Compound; Symmetry; Case; experiment; Method; Remark; Result
ordered SnS0.5Se1.5; P-3m1, #164; -; -; PBE+D3(BJ); doubtful: it relaxed to a cell whose proportions differ from the given one's by over 8%; DOS within ~0.4 eV of E_F 0.448 states/eV per atom
MoWNb2Se8; Pmm2, #25; -2.25% [001] uniaxial strain; -; PBE+D3(BJ); doubtful: the average over energy may be far from the value at the Fermi level itself, and can even change the other way; DOS within ~0.4 eV of E_F 0.481 states/eV per atom
VTaTi6C4; Cm, #8; at a pressure of 6 GPa; -; DFT (r2SCAN); -; DOS within ~0.4 eV of E_F 0.576 states/eV per atom
MoW2NbSi8; P2/m, #10; -; -; DFT-PBE; -; DOS within ~0.4 eV of E_F 0.208 states/eV per atom
NbHf3O8; I-42m, #121; -1% [001] uniaxial strain; -; DFT-PBEsol; doubtful: the average over energy may be far from the value at the Fermi level itself, and can even change the other way; DOS within ~0.4 eV of E_F 0.339 states/eV per atom
cementite-type Pd3P; -; +0.8% [010] uniaxial strain; -; DFT-PBEsol; -; "DOS within ~0.4 eV of E_F 0.385 states/eV per atom; total energy per atom referenced to zero strain 0.304 meV per atom; uniaxial stress (tension positive) 1.036 GPa"
Mg2Mn3AlTe8; R-3m; -; -; DFT (r2SCAN); -; "DOS within ~0.4 eV of E_F 0.299 states/eV per atom; spin polarization near the Fermi level 93.04 %; largest on-site spin moment 3.887 μB"
WS2 (tungsten disulfide); Fd-3m, #227; -; WS2 (P63/mmc): Young's modulus 302.4 GPa (monolayer); DFT-PBEsol; -; "DOS within ~0.4 eV of E_F 0.466 states/eV per atom; shear modulus (VRH average) 59.45 GPa; VRH-averaged elastic modulus E 145.8 GPa; C11 163.3 GPa; C12 51.32 GPa; C44 61.89 GPa"
PtAs; P63/mmc, #194; -; -; DFT-PBEsol; -; "DOS within ~0.4 eV of E_F 0.496 states/eV per atom; ω_max(Γ) of the simulation cell 225.8 cm⁻¹"
TiTaNbCo9; P4mm; +1.5% biaxial strain in the (110) plane; -; PW91; -; DOS within ~0.4 eV of E_F 1.133 states/eV per atom
Co9NbTa2; P-3m1, #164; -; -; DFT-PBEsol; -; DOS within ~0.4 eV of E_F 1.083 states/eV per atom
Mo3W2TaN6; P3m1, #156; -0.75% isotropic strain within the (11-20) plane; -; rSCAN; -; DOS within ~0.4 eV of E_F 0.653 states/eV per atom
GaAlAg2Se4; Aem2, #39; -; -; DFT-PBE; doubtful; DOS within ~0.4 eV of E_F 0.031 states/eV per atom
ordered W0.5Mo0.5N; P-6m2, #187; P-6m2-ordered, unlike-pair fraction 6%; -; DFT-PBEsol; -; "DOS within ~0.4 eV of E_F 0.458 states/eV per atom; relative energy taking the P-6m2 atomic ordering with 12% unlike-species pairs as zero 1.757 meV per atom"
Mo2Nb2SSe7; P3m1, #156; -; -; DFT (LDA); -; DOS within ~0.4 eV of E_F 0.392 states/eV per atom
CoAg3Cu2Sn6; P-3m1; -; -; DFT (LDA); -; DOS within ~0.4 eV of E_F 0.437 states/eV per atom
Bi3Sn2Ag3Au7; P3m1, #156; -; -; DFT-PBEsol; -; DOS within ~0.4 eV of E_F 0.358 states/eV per atom
SnCdAu10; C2, #5; -0.75% isotropic strain within the (001) plane; -; DFT-PBEsol; -; "DOS within ~0.4 eV of E_F 0.305 states/eV per atom; total energy per atom referenced to zero strain 1.016 meV per atom; average in-plane normal stress (+ tensile, − compressive) -1.040 GPa"
AgHgBrI; P3m1, #156; at a pressure of 6 GPa; -; DFT (LDA); doubtful; DOS within ~0.4 eV of E_F 0.541 states/eV per atom
TiWO4; P2/c, #13; -; -; DFT-PBE; doubtful: the average over energy may be far from the value at the Fermi level itself, and can even change the other way; DOS within ~0.4 eV of E_F 0.348 states/eV per atom
ordered Si3.5Ge0.5C3; R3m, #160; -; -; rev-vdW-DF2; -; DOS within ~0.4 eV of E_F 0.127 states/eV per atom
MoNbN2; Pmma, #51; -; -; DFT (r2SCAN); -; DOS within ~0.4 eV of E_F 0.426 states/eV per atom
Ni3O4 spinel; -; at a pressure of 8 GPa; -; DFT-PBEsol; -; DOS within ~0.4 eV of E_F 0.504 states/eV per atom
LiCuTi4S8; F-43m; -1% uniaxial strain along [111]; -; DFT (r2SCAN); doubtful; DOS within ~0.4 eV of E_F 0.473 states/eV per atom